Calculated properties

DFT-PBEsol run on Cu₂ZnBr₄ (P4̄2m, tetragonal) finished: K_0 = 28 GPa